First-principles data

DFT-LDA predicts that Ti2MoCu (No. 225) has a formation enthalpy of -0.15 eV atom⁻¹.
DFT (r2SCAN) predicts that ordered TiNiCuIn0.5Al0.5 (No. 115) has a formation enthalpy of -0.40 eV atom⁻¹.